DFT results

Task: estimate the DFT (r2SCAN) result for Hf₄GeP (space group P4/mcc).
Answer: CIE L* 76, a* coordinate in CIELAB color space 1, b* value 5 and C* 5

Q: What does DFT (r2SCAN) give for Y₃Au₂Al₇ (space group R3̄m)?
A: The CIE L* is 81, the a* coordinate in CIELAB color space is -1, the b* value is 2 and the C* is 2.

Task: estimate the DFT (r2SCAN) result for Y₃Cu₂Zn₉ (space group Immm).
Answer: CIE L* 82, a* coordinate in CIELAB color space 5, b* value 6 and C* 7

Q: What does DFT (r2SCAN) give for YbPtGe₂ (space group Immm)?
A: The CIE L* is 74, the a* coordinate in CIELAB color space is 0.00, the b* value is 3 and the C* is 3.

Task: estimate the DFT (r2SCAN) result for ordered MgIn₀.₅Ga₁.₅ (space group C2/c).
Answer: CIE L* 95, a* coordinate in CIELAB color space 0.00, b* value 0.00 and C* 0.00

Task: estimate the DFT (r2SCAN) result for Sr₂IrZn₂ (space group C2/m).
Answer: CIE L* 75, a* coordinate in CIELAB color space 0.00, b* value 0.00 and C* 0.00

Q: What does DFT (r2SCAN) give for YNi2Si3 (space group I4/mmm)?
A: The CIE L* is 70, the a* coordinate in CIELAB color space is 8, the b* value is -2 and the C* is 8.

Q: What does DFT (r2SCAN) give for La₈NiSn₂ (space group C2/m)?
A: The CIE L* is 80, the a* coordinate in CIELAB color space is 1, the b* value is 2 and the C* is 2.

Q: What does DFT (r2SCAN) give for Au₂AgGa (space group P4/mmm)?
A: The CIE L* is 89, the a* coordinate in CIELAB color space is -1, the b* value is 2 and the C* is 2.

Q: What does DFT (r2SCAN) give for platinum monogermanide (space group P6₃/mmc)?
A: The CIE L* is 81, the a* coordinate in CIELAB color space is 0.00, the b* value is -2 and the C* is 2.

Task: estimate the r2SCAN+rVV10 result for ScZrSb₂ (space group R3̄m).
Answer: CIE L* 71, a* coordinate in CIELAB color space 3, b* value -1 and C* 3

Task: estimate the DFT (r2SCAN) result for MnFe₂AuN (space group P4/mmm).
Answer: CIE L* 75, a* coordinate in CIELAB color space 0.00, b* value 4 and C* 4

Task: estimate the DFT (r2SCAN) result for Y2Ni2Al (space group Immm).
Answer: CIE L* 79, a* coordinate in CIELAB color space 0.00, b* value 1 and C* 1

Task: estimate the DFT (r2SCAN) result for CuAu8Ga2 (space group C2/m).
Answer: CIE L* 84, a* coordinate in CIELAB color space 2, b* value 9 and C* 9

Q: What does DFT (r2SCAN) give for BaNi₃Au₂ (space group P6/mmm)?
A: The CIE L* is 78, the a* coordinate in CIELAB color space is 1, the b* value is 5 and the C* is 5.

Task: estimate the DFT (r2SCAN) result for La₂Rh₄SnP₃ (space group P4̄m2).
Answer: CIE L* 73, a* coordinate in CIELAB color space 3, b* value 3 and C* 4